At the HSE06 level, Ba1 Ca1 S3 Sr1 [C2/m] (remark: doubtful) shows a conduction-band effective mass of 0.43 m₀.